{"compound": "amorphous InGaZnO4 quenched at 270 K/ps", "system": "O atom (bonded to 2 In and 1 Ga; 3.73 Å from the defect) at interstitial H (charge +1; as a hydroxyl; nearest metals In at 2.5 Å, Zn at 2.5 Å, Zn at 2.7 Å, Zn at 2.7 Å and In at 2.7 Å)", "method": "LAK on r2SCAN geometries", "remark": "such values missed their lab check; a learned potential made the glass", "quadrupole coupling C_Q of ¹⁷O [MHz]": 5.59}
{"compound": "amorphous 4:2:3 indium-gallium-zinc oxide", "system": "O atom (bonded to 2 In and 2 Ga; to 2 In and 1 Ga without the defect; 3.29 Å from the defect) at interstitial H (charge -1; as a hydroxyl; nearest metals Ga at 2.4 Å, Zn at 2.6 Å, Zn at 2.8 Å, In at 2.9 Å and Ga at 3.0 Å)", "method": "HSE06 on r2SCAN geometries", "remark": "such values missed their lab check; a learned potential made the glass; metals trap two of the electrons, and in HSE06 such forms are almost never as stable as charge +1", "quadrupole coupling C_Q of ¹⁷O [MHz]": -2.23}
{"compound": "a-InZnO (In:Zn = 1:1)", "system": "O atom (bonded to 2 In and 1 Zn; 2.79 Å from the defect) at an O vacancy holding one H (charge +1; as H on metal; the missing O was bonded to 4 In; nearest metals In at 2.1 Å, In at 2.1 Å, In at 2.4 Å, In at 2.5 Å and In at 3.6 Å)", "method": "LAK on r2SCAN geometries", "remark": "such values missed their lab check; a learned potential made the glass", "quadrupole coupling C_Q of ¹⁷O [MHz]": 4.56}